First-principles data

Calculations on Ni at an interstitial site in alpha-Al2O3 (#167) (charge +3, spin 1/2, about Ci symmetry, nucleus: Ni with 6 O at 1.85 to 1.98 Å and 2 Al at 2.27 to 2.28 Å, part of the defect and with the most spin) with HSE06 yield a net spin on the atom (in its Voronoi cell) of 0.807 electrons, a net s spin on the atom (in its PAW sphere) of 0.002 electrons, a net p spin on the atom (in its PAW sphere) of -0.002 electrons and a net d spin on the atom (in its PAW sphere) of 0.798 electrons.
Calculations on a substitutional Be dopant in c-Si (charge -1, spin 1/2, about Cs symmetry, nucleus: Si with 1 Be at 2.33 Å and 3 Si at 2.35 to 2.36 Å, with the most spin) with HSE06 (remark: probably depends on the cell's size) yield a net spin on the atom (in its Voronoi cell) of 0.193 electrons, a net s spin on the atom (in its PAW sphere) of 0.012 electrons, a net p spin on the atom (in its PAW sphere) of 0.085 electrons and a net d spin on the atom (in its PAW sphere) of 0.002 electrons.
With HSE06, we obtain for a F-for-O substitution next to a Sc-for-Hf substitution in baddeleyite-type HfO2 (charge +1, spin 1/2, on the O site with 3 Hf at a mean 2.08 Å, about C1 symmetry, nucleus: Sc with 6 O at 2.09 to 2.21 Å and 1 F at 2.19 Å, part of the defect, 2.16 Å from the atom with the most spin) a net spin on the atom (in its Voronoi cell) of -0.006 electrons, a net s spin on the atom (in its PAW sphere) of -0.001 electrons, a net p spin on the atom (in its PAW sphere) of -0.002 electrons and a net d spin on the atom (in its PAW sphere) of -0.007 electrons.
Calculations on a Mn-for-Zr substitution in baddeleyite (ZrO2) (charge 0, spin 3/2, about C1 symmetry, nucleus: Zr with 7 O at 2.04 to 2.26 Å, 3.12 Å from the atom with the most spin) with PBEsol on HSE06 geometries yield a net spin on the atom (in its Voronoi cell) of 0.006 electrons.
With DD-PBE0 on HSE06 geometries, we obtain for a Ga-for-Si substitution next to a Sc-for-Si substitution in 4H-SiC (4H polytype, charge -1, spin 1/2, on the hexagonal site of Si and the quasi-cubic site of Si, about Cs symmetry, nucleus: Si with 4 C at 1.83 to 1.88 Å, 1.83 Å from the atom with the most spin, mean of 2 alike) a net spin on the atom (in its Voronoi cell) of 0.004 electrons.
With r²SCAN on HSE06 geometries, we obtain for a F-for-O substitution next to a Zr-for-La substitution in A-La2O3 (charge +1, spin 1/2, on the O site with 6 La at a mean 2.73 Å, about C1 symmetry, nucleus: Zr with 5 O at 2.06 to 2.16 Å, part of the defect and with the most spin) a net spin on the atom (in its Voronoi cell) of 0.294 electrons.
With DD-PBE0 on HSE06 geometries, we obtain for an Al-for-Hf substitution next to a La-for-Zr substitution in HfZrO4 (#7) (polar orthorhombic phase, Hf and Zr in alternate (001) planes, charge -1, spin 1/2, about C1 symmetry, nucleus: La with 8 O at 2.32 to 2.75 Å, part of the defect, 2.5 Å from the atom with the most spin) (remark: this charge is never the stable one) a net spin on the atom (in its Voronoi cell) of 0.012 electrons.
With HSE06, we obtain for a substitutional Au dopant in diamond-cubic Ge (#227) (at the measured lattice, charge 0, spin 1/2, about Cs symmetry, nucleus: Ge with 4 Ge at 2.45 to 2.49 Å, 4.55 Å from the atom with the most spin, mean of 2 alike) (remark: sensitive to the k-mesh) a net spin on the atom (in its Voronoi cell) of 0.015 electrons, a net s spin on the atom (in its PAW sphere) of 0.002 electrons and a net p spin on the atom (in its PAW sphere) of 0.009 electrons.
Calculations on C on N's site next to Zn on Al's site in wurtzite AlN (P63mc) (charge -1, spin 1/2, about C3v symmetry, nucleus: C with 3 Al at 1.91 Å and 1 Zn at 2.12 Å, part of the defect and with the most spin) with r²SCAN on HSE06 geometries yield a net spin on the atom (in its Voronoi cell) of 0.579 electrons.
Calculations on a P-for-Si substitution next to a P-for-Si substitution in sinoite (Si2N2O) (charge -1, spin 1/2, about C1 symmetry, nucleus: Si with 1 O at 1.63 Å and 3 N at 1.71 to 1.74 Å, 2.98 Å from the atom with the most spin) with PBEsol on HSE06 geometries (remark: this charge is never the stable one) yield a net spin on the atom (in its Voronoi cell) of 0.015 electrons.
With PBEsol on HSE06 geometries, we obtain for As on Ga's site next to interstitial H in zinc-blende GaAs (F-43m) (charge 0, spin 1/2, about C3v symmetry, nucleus: Ga with 4 As at 2.44 to 2.46 Å and 1 H at 2.62 Å, 2.46 Å from the atom with the most spin, mean of 3 alike) (remark: this charge is never the stable one) a net spin on the atom (in its Voronoi cell) of 0.005 electrons.
Calculations on Cr on Zn's site in wurtzite ZnO (P63mc) (charge +1, spin 3/2, about Cs symmetry, nucleus: Cr with 4 O at 1.88 to 1.92 Å, part of the defect and with the most spin) with HSE06 yield a net spin on the atom (in its Voronoi cell) of 2.782 electrons, a net s spin on the atom (in its PAW sphere) of 0.026 electrons, a net p spin on the atom (in its PAW sphere) of 0.029 electrons and a net d spin on the atom (in its PAW sphere) of 2.720 electrons.
With HSE06, we obtain for a F-for-O substitution next to a Zn-for-Ga substitution in monoclinic Ga2O3 (charge +1, spin 1/2, on the Ga site with 4 O at a mean 1.84 Å and the O site with 3 Ga at a mean 1.91 Å, about C1 symmetry, nucleus: Zn with 3 O at 1.86 to 1.96 Å and 1 F at 2.02 Å, part of the defect, 1.96 Å from the atom with the most spin) a net spin on the atom (in its Voronoi cell) of 0.002 electrons, a net s spin on the atom (in its PAW sphere) of -0.003 electrons, a net p spin on the atom (in its PAW sphere) of -0.005 electrons and a net d spin on the atom (in its PAW sphere) of 0.009 electrons.